Calculated properties

the reaction Rh(CH2CHCH2)(CO)2* → Rh(CH2CHCH2)(CO)* + CO* on Si-terminated MnP-type RhSi(011) (axes b < a < c) precovered with 7.6 Cl per nm², 1.58 nm² cell by r²SCAN+rVV10//rev-vdW-DF2 (remark: the same calculation in rev-vdW-DF2 missed its lab check on clean surfaces' barriers; the layer rearranges into a higher form than its reference, and a lower one may exist; the clean surface's value is doubtful) => change in apparent activation energy relative to the clean surface, both measured from the gas phase 1.28 eV
α-Ga₂O₃ (R-3c) doped with Si on 3.12% of the Ga sites (1.3×10²¹ cm⁻³), non-SOC calculation, ordered array of neutral impurities, host at its undoped r2SCAN lattice constants by r2SCAN meta-GGA (remark: the same calculation in HSE06 missed its lab check) => optical effective mass along the c axis (undoped host, rigid bands, same electron concentration) 0.454 m₀, conductivity effective mass perpendicular to c (pristine host, rigid-band model, same electron density) 0.431 m₀